* monoclinic zinc tungsten sulfide ZnWS4 in C2/c: r2SCAN+rVV10 density 4.820 g/cm³, mean distance to the nearest neighbour 2.279 Å, lattice constant a 7.392 Å, lattice constant b 16.35 Å, lattice constant c 5.621 Å, β of the conventional cell 130.0 °
* monoclinic Au7Al3 intermetallic in C2/m: r2SCAN density 14.05 g/cm³, mean distance to the nearest neighbour 2.555 Å, lattice constant a 14.26 Å, lattice constant b 4.209 Å, lattice constant c 5.758 Å, β of the conventional cell 93.07 °
* rhombohedral Pb4SSe3 in R-3m: r2SCAN density 7.930 g/cm³, mean distance to the nearest neighbour 3.054 Å, lattice constant a 4.332 Å, lattice constant c 42.43 Å, mean distance from the Pb site to its 6 nearest neighbours 3.063 Å
* tetragonal zirconium platinum silicide ZrPt2Si3 in I4/mmm: r2SCAN density 9.539 g/cm³, mean distance to the nearest neighbour 2.461 Å, lattice constant a 4.019 Å, lattice constant c 24.39 Å, mean distance from the Pt site to its first shell of neighbours 2.390 Å
* orthorhombic AgAu4AlSn2 intermetallic in Pmm2: PBEsol density 12.85 g/cm³, mean distance to the nearest neighbour 2.761 Å, lattice constant a 4.900 Å, lattice constant b 6.479 Å, lattice constant c 4.722 Å, mean distance from the Al site to its 12 nearest neighbours 2.969 Å
* Pt3CuSi6 in R-3m: r2SCAN density 8.615 g/cm³, mean distance to the nearest neighbour 2.463 Å, lattice constant a 3.940 Å, lattice constant c 35.15 Å, mean distance from the Cu site to its 8 nearest neighbours 2.590 Å
* monoclinic HfMgO7Si2 in C2: r2SCAN density 4.925 g/cm³, mean distance to the nearest neighbour 1.702 Å, lattice constant a 6.496 Å, lattice constant b 8.404 Å, lattice constant c 4.713 Å, β of the conventional cell 103.6 °
* tetragonal TiNi2Ga intermetallic in P4/mmm: r2SCAN density 7.664 g/cm³, mean distance to the nearest neighbour 2.544 Å, lattice constant a 3.021 Å, lattice constant c 5.578 Å, mean distance from the Ga site to its 14 nearest neighbours 2.727 Å
* L12 CrPd3, (001)-plane biaxial strain: -0.8%: r2SCAN density 10.49 g/cm³, mean distance to the nearest neighbour 2.732 Å, shortest distance from Cr to its first shell of neighbours 2.732 Å, longest distance from Cr to its first shell of neighbours 2.758 Å, strain normal to the (001) plane 1.107 %
* trigonal tantalum vanadium sulfide Ta2VS6 in P-31m: rev-vdW-DF2 density 5.982 g/cm³, mean distance to the nearest neighbour 2.417 Å, lattice constant a 5.768 Å, lattice constant c 5.831 Å, mean distance from the V site to its 6 nearest neighbours 2.406 Å
* tetragonal tungsten nitride W2N in P4_2/mnm: r2SCAN density 16.95 g/cm³, mean distance to the nearest neighbour 2.014 Å, lattice constant a 5.122 Å, lattice constant c 2.850 Å, mean distance from the W site to its 3 nearest neighbours 2.104 Å [experiment: W2N (cubic, Fm-3m): density 17.7 g/cm³]
* monoclinic platinum germanide Pt5Ge in C2/m: r2SCAN density 18.89 g/cm³, mean distance to the nearest neighbour 2.538 Å, lattice constant a 5.585 Å, lattice constant b 7.637 Å, lattice constant c 8.693 Å, β of the conventional cell 96.32 °